Computed values

When tetragonal Pd$_5$PbGe (space group P4/mmm) is calculated with MACE-MPA-0 (machine-learned potential), the volume is 17.1 Å³ per atom.

When orthorhombic In$_4$GaB$_2$P$_7$ (space group Imm2) (+2% biaxial strain in the (010) plane) is calculated with r2SCAN, the volume is 20.9 Å³ per atom.

We ran PBEsol on trigonal InMnGaH$_6$ (space group P312) (remark: doubtful) and found that its volume is 9.6 Å³ per atom.

We ran r2SCAN+rVV10 on monoclinic C$_6$H$_{12}$N$_2$O$_4$Sn (space group C2/c) and found that its volume is 9.4 Å³ per atom.